Computed values

compound; case; method; remark; result
Mo((CH3)3CN)(NH)* dissociation to Mo(NH)* + (CH3)3CN* on β-Mo2N(001) (Mo/N-terminated); -; r2SCAN+rVV10//rev-vdW-DF2; "this method puts whole depositions too far uphill; the program warned about an electronic state"; reaction energy with each species adsorbed separately 1.37 eV
the reaction CH3CHCH* → CH2CHCH* + H* on Al/Ir-terminated IrAl(110); -; rev-vdW-DF2; not checked against measurements; reaction energy with each species adsorbed separately 0.05 eV
a-WO3 with 4.1 OH/nm² (W native oxide model); reaction O-H* + HfCp2Cl2 → O-Hf(C5H5)2Cl* + HCl (HfCp2Cl2 = dichlorobis(cyclopentadienyl)hafnium), 1.46 nm² surface unit cell; HSE06-D3(BJ)//r2SCAN+rVV10; "not checked against measurements; a structure isn't fully relaxed; one patch of a glass that a learned potential made"; "ΔE_rxn (separated reactants → adsorbed products) -1.06 eV; reaction energy to the fully separated products, referenced to the separated reactants -0.49 eV; byproduct desorption energy, E_des 0.56 eV"
*CH3F → *CH3 + *F on the Ni/Si-terminated NiSi(111) facet; -; RPBE//rev-vdW-DF2; not checked against measurements; reaction energy with each species adsorbed separately -2.96 eV